Compound	Symmetry	Theory	Remark	ΔE$_{f}$ [eV atom⁻¹]
Rb2AuCuSe2	C2/m	DFT-LDA	-	-0.63
Al$_{3}$As$_{6}$In$_{4}$P	#160	SevenNet-0 (machine-learned potential)	-	-0.33
BaSnHf2O6	Fm-3m	DFT-LDA	-	-3.31
Fe2Pt2PdNi	P4mm	BLYP	doubtful: it includes the strain energy of another functional's geometry	-0.07
Y₂Pt₄PbGa	No. 149	DFT (PBEsol)	-	-0.91
Cd$_{5}$PbS$_{3}$Se$_{3}$	#156	r2SCAN+D3(BJ)	-	-0.70
CdIn$_{4}$P$_{4}$S	#160	PBEsol+D3	doubtful: it includes the strain energy of another functional's geometry	-0.30
Hf4TaSe8Te2	P3m1	r2SCAN+rVV10	-	-1.28
BaInZn	#12	PET-OMAD-S (machine-learned potential)	-	-0.35
N$_{6}$VW$_{5}$	#156	hybrid DFT (HSE06)	-	-0.10
Mn13CoIr2	P4/mmm	DFT (PBEsol)	doubtful	-0.09
Cd$_{3}$OSi	#74	DFT-LDA	doubtful: it includes the strain energy of another functional's geometry	-0.18
GeSeTe	#11	rMS-RPBEl	doubtful: it includes the strain energy of another functional's geometry	-0.06
YPt2Ge2	P4/nmm	hybrid DFT (HSE06)	doubtful: it includes the strain energy of another functional's geometry	-1.02
TaW5Cr	Fmm2	r2SCAN+rVV10	doubtful: it includes the strain energy of another functional's geometry	0.06
AlCdCuTe$_{3}$	#8	DFT-LDA	doubtful: it includes the strain energy of another functional's geometry	-0.31
Ag$_{4}$Co$_{2}$NbTa	#115	hybrid DFT (HSE06)	doubtful: it includes the strain energy of another functional's geometry	0.63
AlLaZr$_{2}$	#63	DFT (r2SCAN)	-	-0.18
MoGe	Pnma	AM05	doubtful: it includes the strain energy of another functional's geometry	-0.09
O$_{6}$PbPdSe$_{2}$	#15	SevenNet-l3i5 (machine-learned potential)	-	-0.86
cubic inverse perovskite Ca$_{3}$GeO	-	hybrid DFT (HSE06)	doubtful: it includes the strain energy of another functional's geometry	-1.60
C$_{3}$CrNb$_{4}$Ta	#8	hybrid DFT (HSE06)	doubtful: it includes the strain energy of another functional's geometry	-0.41
C$_{8}$H$_{6}$Se$_{2}$	#14	TM	doubtful: it includes the strain energy of another functional's geometry	0.10
CuO$_{6}$Sr$_{2}$W	#87	DFT (r2SCAN)	-	-2.50
LuGaCl6	C2	PET-MAD-S 1.6+D3(BJ) (machine-learned potential)	-	-1.99
AlGaN$_{2}$Ti$_{4}$	#187	PET-OMat-S (machine-learned potential)	-	-1.22
Ti2MoRh	Fm-3m	WC	doubtful: it includes the strain energy of another functional's geometry	-0.54
Ni$_{2}$ScZn	#123	DFT (PBEsol)	-	-0.40
AuCu$_{7}$	#225	WC	-	0.02
BaKMo$_{6}$Te$_{6}$	#174	DFT-LDA	doubtful: it includes the strain energy of another functional's geometry	-0.55
V4Ir4Zn3Cu	I4mm	DFT (PBEsol)	-	-0.35
LiO$_{2}$Ta	#160	DFT (PBEsol)	-	-2.47